crystal, symmetry, system, method, remark, result
distorted-rutile NbO2, I41/a, negative charge carriers (e⁻), r2SCAN with spin–orbit coupling, "The undoped crystal's own electrons and holes change the coefficient by 10 μV/K or more up to 10¹⁹ per cm³ at 600 K and up to 10²⁰ at 900 K, and the second set's often at heavier doping and lower temperature too. Those values hang on the gap, and on giving electrons and holes the same relaxation time. r2SCAN usually makes a gap too narrow. HSE06 gives these bands a gap of 1.49 eV", Seebeck coefficient at 300 K (doping 1e+18 per cm³) -717 μV/K; Seebeck coefficient at 300 K (doping 1e+19 per cm³) -518 μV/K; Seebeck coefficient at 300 K (doping 1e+20 per cm³) -322 μV/K; Seebeck coefficient at 300 K (doping 1e+21 per cm³) -140 μV/K
tetragonal AgIn3Te4, P-4m2, -, r2SCAN+rVV10, "has imaginary modes; may be too low, without LO-TO splitting", highest phonon frequency 189 cm-1
triclinic ReTe2Cl12, P-1, -, r2SCAN+rVV10, without LO-TO splitting, top optical phonon 366 cm⁻¹
monoclinic CaSn5Te6, C2/m, negative charge carriers (e⁻), r2SCAN with spin–orbit coupling, "The undoped crystal's own electrons and holes change the coefficient by 10 μV/K or more up to 10¹⁸ per cm³ at 600 K and up to 10¹⁹ at 900 K, and the second set's often at heavier doping and lower temperature too. Those values hang on the gap, and on giving electrons and holes the same relaxation time. r2SCAN usually makes a gap too narrow. HSE06 gives these bands a gap of 0.51 eV", Seebeck coefficient at 300 K (doping 1e+18 per cm³) -290 μV/K; Seebeck coefficient at 300 K (doping 1e+19 per cm³) -193 μV/K; Seebeck coefficient at 300 K (doping 1e+20 per cm³) -127 μV/K; Seebeck coefficient at 300 K (doping 1e+21 per cm³) -38 μV/K
tetragonal ordered AlSb0.5P0.5, P-4m2, negative charge carriers (e⁻), HSE06 with spin–orbit coupling, -, "highest power factor over relaxation time (with a coefficient of at least 100 microvolt per K, 900 K) 24 ×10¹⁰ W/(m K² s)"
triclinic BiMn(BO3)2, P-1, at 300 kelvin, r2SCAN+U, -, median free path (heat carriers) 14 nm; median speed (heat carriers) 2.6 km/s; median lifetime (heat carriers) 5.9 ps
rhombohedral CoAlO3, R-3, at 600 kelvin, r2SCAN+U, -, median free path (heat carriers) 26 nm; median speed (heat carriers) 5.2 km/s; median lifetime (heat carriers) 4.5 ps
orthorhombic Sr3AlP3, Cmce, at 300 kelvin, r2SCAN+rVV10, -, lattice thermal conductivity (a) 2.4 W/(m K); lattice thermal conductivity (b) 2.4 W/(m K); lattice thermal conductivity (c) 2.9 W/(m K)
rhombohedral DyZnPO, R-3m, -, DFT (r2SCAN), -, mean on site force constant (Dy) 189 N/m; mean on site force constant (Zn) 104 N/m; mean on site force constant (P) 165 N/m; mean on site force constant (O) 156 N/m
orthorhombic BaB2S6, Cmce, -, DFT (r2SCAN), -, "rms displacement at 298 K (S, a) 0.113 Å; rms displacement at 298 K (S, b) 0.111 Å; rms displacement at 298 K (S, c) 0.125 Å"
beta-Na3AlF6, Immm, negative charge carriers (e⁻), r2SCAN with spin–orbit coupling, -, Seebeck coefficient at 300 K (doping 1e+18 per cm³) -426 μV/K; Seebeck coefficient at 300 K (doping 1e+19 per cm³) -233 μV/K; Seebeck coefficient at 300 K (doping 1e+20 per cm³) -79 μV/K
triclinic Na2Mg(SO3)2·2H2O, P-1, -, r2SCAN+rVV10 and r2SCAN, -, electron Frohlich coupling 3.56; electron polaron binding 256 meV; electron polaron mass 2.7 m_e; hole Frohlich coupling 14.5; mean longitudinal polar phonon 69 meV